As2FeNa2Zn [P-4m2] by PBEsol (remark: not the ground state) -> density of electronic states g(E) within roughly 0.4 eV on either side of the Fermi level 0.621 states/eV per atom, DOS spin polarization near E_F -62.30 %, maximum site-projected spin moment 2.613 μB
In2PbSn [I-42d] by r2SCAN -> density of electronic states g(E) within roughly 0.4 eV on either side of the Fermi level 0.504 states/eV per atom
δ-H2Nb, Va_Nb^{0} defect, 24-site supercell by PBEsol -> density of electronic states g(E) within roughly 0.4 eV on either side of the Fermi level 0.393 states/eV per atom
ordered Hf0.6Zr0.4N [C2/m], O_N defect (site 2 of 3), on 1 of 15 sublattice sites by r2SCAN+rVV10 -> density of electronic states g(E) within roughly 0.4 eV on either side of the Fermi level 0.306 states/eV per atom
C2NbSi [P6_3mc], Bi_Si defect, on 1 of 8 sublattice sites by PW91 -> density of electronic states g(E) within roughly 0.4 eV on either side of the Fermi level 0.383 states/eV per atom
ordered Si2.5Ge0.5C2 [Imm2] by r2SCAN -> density of electronic states g(E) within roughly 0.4 eV on either side of the Fermi level 0.076 states/eV per atom
OTi [Pm-3m], N_O defect, on 1 of 12 sublattice sites by r2SCAN -> density of electronic states g(E) within roughly 0.4 eV on either side of the Fermi level 0.651 states/eV per atom
CuNi [Pm-3m], Ge_Cu defect, x_Ge = 25% by PBEsol -> density of electronic states g(E) within roughly 0.4 eV on either side of the Fermi level 0.614 states/eV per atom
Ti [Cmmm], Hf_Ti defect (14-fold site), 8.33% Hf doping, +3% biaxial strain in the (10-10) plane by PW91 -> density of electronic states g(E) within roughly 0.4 eV on either side of the Fermi level 1.213 states/eV per atom
Hf2TaC3 [I4/mmm], neutral Hf vacancy, 30-atom cell by PBE -> density of electronic states g(E) within roughly 0.4 eV on either side of the Fermi level 0.247 states/eV per atom
Nb2O8TaW [P-1] by r2SCAN -> density of electronic states g(E) within roughly 0.4 eV on either side of the Fermi level 0.423 states/eV per atom
C2MoSi [P6_3mc], Ta_Mo defect, x_Ta = 5.56% by r2SCAN (remark: doubtful: the cells may differ in a second way, such as a distortion that only some of them made, so their differences needn't come from the stated change) -> density of electronic states g(E) within roughly 0.4 eV on either side of the Fermi level 0.395 states/eV per atom
rock salt CTi by PW91 -> density of electronic states g(E) within roughly 0.4 eV on either side of the Fermi level 0.156 states/eV per atom
Al2CuPt [P4/mmm], Pt_Cu^{0} defect, 32-site supercell by PBEsol -> density of electronic states g(E) within roughly 0.4 eV on either side of the Fermi level 0.263 states/eV per atom
Pd2Si2Th [I4/mmm] by PBEsol -> density of electronic states g(E) within roughly 0.4 eV on either side of the Fermi level 0.486 states/eV per atom
Ta2NbN3 [P-62c] by WC -> density of electronic states g(E) within roughly 0.4 eV on either side of the Fermi level 0.114 states/eV per atom
TaNbN2 [P-6m2], neutral Ta vacancy, 36-atom cell by PBEsol -> density of electronic states g(E) within roughly 0.4 eV on either side of the Fermi level 0.192 states/eV per atom
SiTi [Cmmm], Si_Ti^{0} defect, 32-site supercell by LDA -> density of electronic states g(E) within roughly 0.4 eV on either side of the Fermi level 0.624 states/eV per atom
MoN2Ta [Pmm2], O_N defect (next to 2 Mo and 4 Ta), x_O = 12.5% by LAK -> density of electronic states g(E) within roughly 0.4 eV on either side of the Fermi level 0.387 states/eV per atom
MoNbS2Se2 [P-6m2], Mo_Nb^{0} defect, 24-site supercell by rev-vdW-DF2 -> density of electronic states g(E) within roughly 0.4 eV on either side of the Fermi level 0.458 states/eV per atom
Ti4C3N [Pm-3m], Bi substituting for Ti (next to 4 C and 2 N), 1 in 16 by PBEsol -> density of electronic states g(E) within roughly 0.4 eV on either side of the Fermi level 0.275 states/eV per atom
NiPtSi2 [Pmn2_1], Si_Pt^{0} defect, 32-site supercell by r2SCAN -> density of electronic states g(E) within roughly 0.4 eV on either side of the Fermi level 0.327 states/eV per atom
MoNiPt4Si5W [Pm] by AM05 -> density of electronic states g(E) within roughly 0.4 eV on either side of the Fermi level 0.439 states/eV per atom
Cr3Ga [Pm-3n] by vdW-DF -> density of electronic states g(E) within roughly 0.4 eV on either side of the Fermi level 0.665 states/eV per atom
N3Nb2Ta [P-6m2], N_i^{0} defect, 24-site supercell by r2SCAN (remark: doubtful) -> density of electronic states g(E) within roughly 0.4 eV on either side of the Fermi level 0.194 states/eV per atom
Pt2Sn3 [P63/mmc] by PBEsol (remark: doubtful) -> density of electronic states g(E) within roughly 0.4 eV on either side of the Fermi level 0.293 states/eV per atom
CNZr2 [C2/m] by PBE -> density of electronic states g(E) within roughly 0.4 eV on either side of the Fermi level 0.286 states/eV per atom
Al4Cu15 [P4/mmm] by r2SCAN -> density of electronic states g(E) within roughly 0.4 eV on either side of the Fermi level 0.299 states/eV per atom
Hf2NbN3 [Immm], neutral Hf vacancy, 30-atom cell by PBE -> density of electronic states g(E) within roughly 0.4 eV on either side of the Fermi level 0.321 states/eV per atom
Pd2Se3S [P21] by rVV10 -> density of electronic states g(E) within roughly 0.4 eV on either side of the Fermi level 0.221 states/eV per atom
PtRu2 [R32], Ru_Pt^{0} defect, 24-site supercell by PBE -> density of electronic states g(E) within roughly 0.4 eV on either side of the Fermi level 1.081 states/eV per atom
CoNiSi4 [R-3m], Si_Co^{0} defect, 24-site supercell by PBEsol -> density of electronic states g(E) within roughly 0.4 eV on either side of the Fermi level 0.263 states/eV per atom